| Formula | Symmetry | Functional | Result |
|---|---|---|---|
| La$_2$MgPt$_4$Sn$_3$ | P$\bar{4}$m2 | r²SCAN | N(E$_F$) including spin-orbit coupling 0.49 per eV per atom |
| TiPd$_6$Au$_5$ | Cmmm | r²SCAN | N(E$_F$) including spin-orbit coupling 0.40 per eV per atom |
| CaPt$_4$Ge$_2$ | P4$_2$/mnm | r²SCAN | N(E$_F$) including spin-orbit coupling 0.40 per eV per atom |
| YGaTe$_2$ | R$\bar{3}$m | r²SCAN+rVV10 | N(E$_F$) including spin-orbit coupling 0.017 per eV per atom |
| Zr$_2$TaB$_6$ | P6/mmm | r²SCAN | N(E$_F$) including spin-orbit coupling 0.20 per eV per atom; atomisation energy per atom including spin-orbit effects 7.14 eV per atom |
| Fr2CuO2 | I4/mmm | r²SCAN+rVV10 | N(E$_F$) including spin-orbit coupling 0.66 per eV per atom |
| FeNi$_4$Ir$_2$ | C2/m | r²SCAN | N(E$_F$) including spin-orbit coupling 0.95 per eV per atom; atomisation energy per atom including spin-orbit effects 5.12 eV per atom |
| NbPt$_{12}$In$_3$ | P4/mmm | r²SCAN | N(E$_F$) including spin-orbit coupling 0.47 per eV per atom |